Calculated properties

r2SCAN+rVV10 gives LiNdSe2 (P-3m1) a mass per unit volume of 5.14 g/cm^3 and a decomposition energy (negative if stable) of 62 meV/atom.